DFT results

Nb(110) whose terrace holds 3.3 Cl atoms per nm², etch step *NbCl2 + *Cl → NbCl3(g) (the Nb is an adatom, and takes Cl from the terrace), periodic surface cell, 1.23 nm² in area
functional: rev-vdW-DF2//r2SCAN+rVV10
remark: not checked against measurements
energy of reaction to the adsorbed products, desorption energy not included: 0.46 eV
reaction energy with the product kept adsorbed in its lowest-energy geometry found: 0.24 eV

a-Si3N4 with an areal density of 4.3 per nm² for NH2 and 4.3 per nm² for NH, reaction N-H* + Ru(chd)(CO)3 → N-Ru(CO)3(chd·H)* (Ru(chd)(CO)3 = tricarbonyl(1,3-cyclohexadiene)ruthenium), 1.16 nm² of surface per supercell
functional: optB88-vdW//r2SCAN+rVV10
remark: not checked against measurements; its edge-sharing tetrahedra may be unusually reactive; one patch of a glass that a learned potential made; the slab has a lower form
reaction energy with the products still adsorbed, referenced to the separated reactants: 0.33 eV

amorphous HfO2 with 6.7 OH per nm², reaction ethanedithiol → C2H5S2* + H* (by S-H scission; ethanedithiol = 1,2-ethanedithiol), 1.19 nm² cell
functional: HSE06-D3(BJ)//r2SCAN+rVV10
remark: not checked against measurements; one patch of a glass that a learned potential made
reaction energy with the products still adsorbed, referenced to the separated reactants: -1.09 eV

hydroxylated bixbyite Y2O3(111), with 3.1 bridging OH per nm², reaction OH* + MeSO3H → O3SMe* + H2O (surface group's replacement), 1.94 nm² cell
functional: RPBE//r2SCAN+rVV10
remark: not checked against measurements; the product isn't quite the equation's
energy of the separated products relative to the separated reactants: -0.87 eV
reaction energy from separated reactants to adsorbed products, before desorption: -1.42 eV
desorption energy E_des (gaseous product): 0.55 eV

surface reaction CHC(ads) + O(ads) → C2(ads) + OH(ads) on Rh(211)
functional: rev-vdW-DF2
remark: not checked against measurements
reaction energy with each species adsorbed separately: 0.28 eV

Ti(NH)F4(ads) → TiF4(ads) + NH(ads) on mixed-terminated (N/Ti) TiN(100)
functional: r2SCAN+rVV10//rev-vdW-DF2
remark: this method puts whole depositions too far uphill
reaction energy with each species adsorbed separately: 0.90 eV

amorphous Si2N2O with 1.7 NH2, 3.4 OH and 3.4 NH per nm², reaction O-H* + HfCp(NMe2)3 → O-Hf(NMe2)3* + CpH (HfCp(NMe2)3 = (cyclopentadienyl)tris(dimethylamido)hafnium), 1.18 nm² cell
functional: HSE06-D3(BJ)//r2SCAN+rVV10
remark: not checked against measurements; its edge-sharing tetrahedra may be unusually reactive; one patch of a glass that a learned potential made; the gaseous product is hardly bound there; the slab has a lower form
reaction energy with the products still adsorbed, referenced to the separated reactants: -0.54 eV

reaction CCCHCHCC* → CHCHCC* + C2* on Si/Ti-terminated C54-TiSi2(131) (axes a < b < c)
functional: RPBE//rev-vdW-DF2
remark: not checked against measurements
reaction energy with each species adsorbed separately: 0.11 eV

the reaction W(CO)6* → W(CO)5* + CO* on Si-terminated tetragonal WSi2(112)
functional: optB88-vdW//rev-vdW-DF2
remark: this method puts whole depositions too far uphill
reaction energy with each species adsorbed separately: -0.29 eV

the reaction CH3C(CH3)NH* → CH3C(CH3)N* + H* on Mo(321)
functional: optB88-vdW//rev-vdW-DF2
remark: not checked against measurements
reaction energy with each species adsorbed separately: -0.72 eV

reaction Ru(dmbd)(CO)* → Ru(dmbd)* + CO* on Ru(0001), dmbd: 2,3-dimethylbutadiene
functional: r2SCAN+rVV10//rev-vdW-DF2
remark: this method puts whole depositions too far uphill
reaction energy with each species adsorbed separately: 0.04 eV

reaction Ni(Me-amd)2* + H* → Ni(Me-amd)* + HMe-amd* on Si-terminated NiSi2(111), HMe-amd: N,N'-dimethylacetamidine, Me-amd: N,N'-dimethylacetamidinate
functional: optB88-vdW//rev-vdW-DF2
remark: this method puts whole depositions too far uphill
reaction energy with each species adsorbed separately: -0.56 eV

clean (110) surface of tungsten, reaction phenol → OPh* + H* (by O-H scission), 1.13 nm² of surface per supercell
functional: rev-vdW-DF2//r2SCAN+rVV10
remark: not checked against measurements
reaction energy with the products still adsorbed, referenced to the separated reactants: -3.74 eV

dissociation of adsorbed CH3CHCH2 into adsorbed CH2CHCH2 and H on Ir(111)
functional: optB88-vdW//rev-vdW-DF2
remark: not checked against measurements
reaction energy with each species adsorbed separately: -0.29 eV

dissociation of BH2N(C(CH3)(NCH(CH3)2))(CH(CH3)2)* into BHN(C(CH3)(NCH(CH3)2))(CH(CH3)2)* and H* on the Cu(111) surface
functional: r2SCAN+rVV10//rev-vdW-DF2
remark: not checked against measurements
reaction energy with each species adsorbed separately: 0.27 eV

TaBr2(ads) → TaBr(ads) + Br(ads) on ε-TaN(10-11) (N termination)
functional: RPBE//rev-vdW-DF2
remark: this method puts whole depositions too far uphill
reaction energy with each species adsorbed separately: -0.39 eV

otherwise clean mixed-dimer InP(001)-(2×4) surface, reaction C2H5* → H* + C2H4(g) (β-hydride elimination; the group's β H atom goes to a surface P atom that is bonded to its site) at the two atoms of one dimer (In-C2H5 and bare P), slab model with a 2.77 nm² lateral cell
functional: RPBE//r2SCAN+rVV10
remark: not checked against measurements
reaction energy to the separated products: 0.49 eV
E_rxn, adsorbed final state, no desorption: 0.79 eV
desorption energy E_des (gaseous product): -0.30 eV

amorphous TiO2 with 4.1 OH per nm², reaction O-H* + MoO2Cl2 → O-MoO2Cl* + HCl at a full inhibitor layer of 3-hexyne (bound by hexyne + H* → C6H11*; 2.7 per nm²), less one molecule per cell,, 1.46 nm² cell
functional: r2SCAN+rVV10
remark: not checked against measurements; one patch of a glass that a learned potential made
reaction energy with the products still adsorbed, referenced to the separated reactants: -0.96 eV

amorphous Al2O3 with 7.2 OH per nm², reaction [CHO2]* + MoO2Cl2 → Cl* + [CHO2]MoO2Cl* at a full inhibitor layer of HCOOH (bound by HCOOH + OH* → CHO2* + H2O; 4.5 per nm²), 1.11 nm² cell
functional: HSE06-D3(BJ)//r2SCAN+rVV10
remark: not checked against measurements; one patch of a glass that a learned potential made; other bonds change too; the slab has a lower form
reaction energy with the products still adsorbed, referenced to the separated reactants: -0.68 eV

loss of one F ligand from Al(CH3CH(CH2)CH3)F2* to form Al(CH3CH(CH2)CH3)F* + F* on γ-TiAl(110) (Al-terminated)
functional: r2SCAN+rVV10//rev-vdW-DF2
remark: this method puts whole depositions too far uphill; the slab's lower magnetic state isn't used
reaction energy with each species adsorbed separately: 0.51 eV

cleavage of chain-like *C6 into *CCCCC and *C on the Al-terminated (110) facet of Al3Ti, chain-C6: a chain of bare carbon atoms
functional: RPBE//rev-vdW-DF2
remark: not checked against measurements
reaction energy with each species adsorbed separately: 0.45 eV

the reaction SiI* + H* → HI* + Si* on Si-terminated ZrSi2(021) (axes c < a < b)
functional: optB88-vdW//rev-vdW-DF2
remark: not checked against measurements
reaction energy with each species adsorbed separately: 1.37 eV

hexagonal wurtzite ZnO(0001) surface hydroxylated with 5.6 bridge-bonded OH per nm², reaction O-H* + AlCl3 → O-AlCl2* + HCl (first ligand exchange), slab model with a 1.08 nm² lateral cell
functional: RPBE//r2SCAN+rVV10
remark: not checked against measurements; the polar slab has an unscreened field
energy of the separated products relative to the separated reactants: -1.57 eV
ΔE_rxn from the separated reactants to the separated products, at the most favourable site found: -1.51 eV
reaction energy from separated reactants to adsorbed products, before desorption: -1.77 eV
desorption energy E_des (gaseous product): 0.20 eV

the reaction Al(iPr-amd)(C2H5)2* → Al(C2H5)2* + iPr-amd* on Al-terminated θ-CuAl2(001), iPr-amd: N,N'-diisopropylacetamidinate
functional: optB88-vdW//rev-vdW-DF2
remark: this method puts whole depositions too far uphill
reaction energy with each species adsorbed separately: -0.13 eV